Calculated properties

compound; symmetry; method; result
Fe3Pd4; C2/m, No. 12; DFT-r2SCAN; formation energy -0.10 eV/atom
Cd2Mg2SeTe3; P-4m2, No. 115; DFT-r2SCAN; bulk modulus K 41 GPa
Ba5Bi2O2; C2/m, No. 12; r²SCAN+rVV10; average volume per atom 34.2 Å³/atom
LaBN2; R-3c; DFT-r2SCAN; "ρ_calc 5.66 g/cm³; decomposition energy (negative if stable) 16 meV per atom; E_coh 6.47 eV/atom"